Calculated properties

Formula, System, Functional, Remark, Result
bare Cu(111) surface, "reaction [C8H20NSi]* + Ru(EtCp)2 → EtCp* + [C8H20NSi]Ru(EtCp)* (Ru(EtCp)2 = bis(ethylcyclopentadienyl)ruthenium) at a full inhibitor layer of butyl(dimethylamino)dimethylsilane (bound by SiMe2(nBu)(NMe2) → SiC8H20N* + ½ H2; 1.3 per nm²), surface cell area 1.48 nm², p = 10 Pa", transition-state theory on optB88-vdW//r2SCAN+rVV10, "not checked against measurements; an unconfirmed saddle; the product can fall back, so it assumes a further step that takes 1 s; with estimated vibrations", "log10(net TOF / s⁻¹) at 150 °C, without competing reactions -30.9; log10(net TOF / s⁻¹) at 250 °C, without competing reactions -27.4; log10(net TOF / s⁻¹) at 350 °C, without competing reactions -25.1"
bare c-TaN(100) (distorted), "reaction RuCpEt(CO)2 → C9H9O2Ru* + H* (by C-H scission, on the surface's metal atoms; RuCpEt(CO)2 = dicarbonyl(cyclopentadienyl)(ethyl)ruthenium), surface cell area 1.54 nm², p = 10 Pa", transition-state theory on rev-vdW-DF2//r2SCAN+rVV10, this method missed its lab check on sticking probabilities; a structure isn't fully relaxed; assumes that the H is carried off; its electronic state is in doubt; the ideal slab's distortion is peculiar to this cell; with estimated vibrations, "log10(net TOF / s⁻¹) at 150 °C, without competing reactions -2.2; log10(net TOF / s⁻¹) at 250 °C, without competing reactions 0.7; log10(net TOF / s⁻¹) at 350 °C, without competing reactions 2.7; log10(net TOF / s⁻¹) at 450 °C, without competing reactions 3.8"
non-crystalline HfO2 with an areal fluorine density of 6.7 atoms nm⁻², "reaction F* + Hf(MeCp)2Me(OMe) → OMe* + Hf(MeCp)2MeF (Hf(MeCp)2Me(OMe) = methoxo(methyl)bis(methylcyclopentadienyl)hafnium), surface cell area 1.19 nm², p = 10 Pa", transition-state theory on ωB97M-V//r2SCAN+rVV10, r2SCAN+rVV10 missed its lab check on sticking probabilities; one patch of a glass that a learned potential made; the saddle may be that of another motion; the slab has a lower form, "log10(net TOF / s⁻¹) at 150 °C, without competing reactions -1.5; log10(net TOF / s⁻¹) at 250 °C, without competing reactions 2.5; log10(net TOF / s⁻¹) at 350 °C, without competing reactions 3.8; log10(net TOF / s⁻¹) at 450 °C, without competing reactions 3.3"
bare W(110) surface, "reaction TaCl5 → TaCl4* + Cl* at a full inhibitor layer of aniline (bound by aniline → C6H6N* + ½ H2; 2.7 per nm²), surface cell area 1.48 nm², p = 10 Pa", transition-state theory on optB88-vdW//r2SCAN+rVV10, "not checked against measurements; an unconfirmed saddle; the product can fall back, so it assumes a further step that takes 1 s; with estimated vibrations", "log10(net TOF / s⁻¹) at 250 °C, without competing reactions -3.2; log10(net TOF / s⁻¹) at 400 °C, without competing reactions -5.6; log10(net TOF / s⁻¹) at 550 °C, without competing reactions -7.1"
amorphous SiO2 with 4.1 OH/nm², "reaction O-H* + Ir(MeCp)(chd) → O-Ir(MeCp)(chd·H)* (Ir(MeCp)(chd) = (1,3-cyclohexadiene)(methylcyclopentadienyl)iridium), surface cell area 1.45 nm², p = 10 Pa", transition-state theory on HSE06-D3(BJ)//r2SCAN+rVV10, "r2SCAN+rVV10 missed its lab check on sticking probabilities; one patch of a glass that a learned potential made; the product can fall back, so it assumes a further step that takes 1 s; the saddle may be that of another motion; the slab has a lower form; with estimated vibrations", "log10(net TOF / s⁻¹) at 150 °C, without competing reactions -4.5; log10(net TOF / s⁻¹) at 250 °C, without competing reactions -6.5; log10(net TOF / s⁻¹) at 350 °C, without competing reactions -7.9; log10(net TOF / s⁻¹) at 450 °C, without competing reactions -8.9"
clean TiN(100), "reaction [C6H5N]H* + Mn(iPr-amd)2 → [C6H5N]Mn(iPr-amd)* + HiPr-amd (Mn(iPr-amd)2 = bis(N,N'-diisopropylacetamidinato)manganese) at a full inhibitor layer of aniline (bound by aniline → C6H6N* + ½ H2; 4.5 per nm²), less one molecule per cell,, surface cell area 1.78 nm², p = 10 Pa", transition-state theory on r2SCAN+rVV10, not checked against measurements; a higher saddle may lie on the way; an unconfirmed saddle; the separated products may be too high; with estimated vibrations, "log10(net TOF / s⁻¹) at 150 °C, without competing reactions -27.6; log10(net TOF / s⁻¹) at 250 °C, without competing reactions -23.3; log10(net TOF / s⁻¹) at 350 °C, without competing reactions -20.3"
bare Co(0001) surface, "reaction [C2H5O]* + HfCl4 → Cl* + [C2H5O]HfCl3 at a full inhibitor layer of ethanol (bound by EtOH → C2H5O* + ½ H2; 5.4 per nm²), less one molecule per cell,, surface cell area 1.47 nm², p = 10 Pa", transition-state theory on rev-vdW-DF2//r2SCAN+rVV10, "not checked against measurements; from a constrained structure, not a true saddle; other bonds change too; the reference layer relaxed to a lower form; the top may be a constrained point on the way into the layer; with estimated vibrations", "log10(net TOF / s⁻¹) at 150 °C, without competing reactions -2.3; log10(net TOF / s⁻¹) at 250 °C, without competing reactions -1.9; log10(net TOF / s⁻¹) at 350 °C, without competing reactions -1.6"
bare Ru(0001) surface, "reaction CoCp2 → C10H9Co* + H* (by C-H scission; CoCp2 = bis(cyclopentadienyl)cobalt) at a full inhibitor layer of aniline (bound by aniline → C6H6N* + ½ H2; 1.9 per nm²), less one molecule per cell,, surface cell area 1.57 nm², p = 10 Pa", transition-state theory on rev-vdW-DF2//r2SCAN+rVV10, not checked against measurements; assumes that the H is carried off; with estimated vibrations, "log10(net TOF / s⁻¹) at 150 °C, without competing reactions 4.3; log10(net TOF / s⁻¹) at 250 °C, without competing reactions 4.2; log10(net TOF / s⁻¹) at 350 °C, without competing reactions 4.2"
non-crystalline Al2O3 with an areal fluorine density of 7.2 atoms nm⁻², "reaction F* + HfCl4 → Cl* + HfFCl3 at a full inhibitor layer of (dimethylamino)trimethylsilane (bound by SiMe3(NMe2) → SiMe3(NMe2)*; 0.9 per nm²), surface cell area 1.11 nm², p = 10 Pa", transition-state theory on HSE06-D3(BJ)//r2SCAN+rVV10, "not checked against measurements; from a constrained structure, not a true saddle; one patch of a glass that a learned potential made; the slab has a lower form; with estimated vibrations", "log10(net TOF / s⁻¹) at 150 °C, without competing reactions 1.6; log10(net TOF / s⁻¹) at 250 °C, without competing reactions 4.0; log10(net TOF / s⁻¹) at 350 °C, without competing reactions 4.0"
"germanium (100) surface, 2×1 dimer reconstruction, with one hydrogen atom on each dimer atom", "reaction Ge-H* + MoO2Cl2 → Ge-MoO2Cl* + HCl, surface cell area 1.28 nm², p = 10 Pa", transition-state theory on optB88-vdW//r2SCAN+rVV10, r2SCAN+rVV10 missed its lab check on sticking probabilities; with estimated vibrations, "log10(net TOF / s⁻¹) at 150 °C, without competing reactions -6.9; log10(net TOF / s⁻¹) at 250 °C, without competing reactions -5.5; log10(net TOF / s⁻¹) at 350 °C, without competing reactions -4.6; log10(net TOF / s⁻¹) at 450 °C, without competing reactions -3.9"
"NiSi(010) without adsorbates, in the Pnma convention that takes b as the shortest axis", "reaction Hf(NMe2)4 → C8H23HfN4* + H* (by C-H scission; Hf(NMe2)4 = tetrakis(dimethylamido)hafnium) at a full inhibitor layer of butanethiol (bound by BuSH → C4H9S* + H*; 4.4 per nm²), surface cell area 1.13 nm², p = 10 Pa", transition-state theory on rev-vdW-DF2//r2SCAN+rVV10, "not checked against measurements; a product has no bond to the surface, and might desorb; assumes that the H is carried off; crowded by its periodic images; the slab has a lower form; with estimated vibrations", "log10(net TOF / s⁻¹) at 150 °C, without competing reactions -32.6; log10(net TOF / s⁻¹) at 250 °C, without competing reactions -28.0; log10(net TOF / s⁻¹) at 350 °C, without competing reactions -24.8"